## Sc4Cu3Ag3 (Amm2)
GGA-PBEsol results
calculated energy gap: 0.00 eV